Computed values

Formula; Functional; Remark; ΔE_ads (negative for stable adsorption) [eV]; ΔE_form (ref. HCl(g) and H2(g)) [eV]
atomic Cl adsorbed on W(110); optB88-vdW//rev-vdW-DF2; the same calculation in rev-vdW-DF2 missed its lab check; -4.19; -1.98